Calculated properties

Crystal, Space group, System, Method, Remark, Result
HfV₂O₆, "C2/m, #12", "(110) facet, film 12.9 angstroms in thickness", HSE06, -, average nearest-neighbour interatomic distance 1.802 Å; slab thickness between the outermost nuclei 12.15 Å; minimum nearest-neighbour distance 1.661 Å
YScAu2Ga2, P-3m1, -, optB88-vdW, doubtful: it includes the strain energy of another functional's geometry, heat of formation -0.82 eV atom⁻¹